DFT results

Compound, Symmetry, Case, Theory, Result
orthorhombic Ca2Fe2O5, #46, element: F, r2SCAN+U, avg. E_bind of interstitial F 2.55 eV/atom; volumetric swelling on fluorine uptake 0.4 %; fluorine atoms accommodated per host formula unit 1; ΔE vs. competing phases (F-filled host) 57 meV/atom; magnitude of the volume change per added F atom 0.5 Å^3
tetragonal Y4ScNi2Bi, #140, element: F, r²SCAN, avg. E_bind of interstitial F 5.82 eV/atom; volumetric swelling on fluorine uptake 2.6 %; fluorine atoms accommodated per host formula unit 1; ΔE vs. competing phases (F-filled host) 36 meV/atom; average binding energy E_b of the fluorine filling the structure 5.82 eV
tetragonal SrCaSb, #139, element: F, r²SCAN, avg. E_bind of interstitial F 6.22 eV/atom; volumetric swelling on fluorine uptake 6.0 %; ΔE vs. competing phases (F-filled host) -10 meV/atom; average binding energy E_b of the fluorine filling the structure 6.22 eV; magnitude of the volume change per added F atom 6.3 Å^3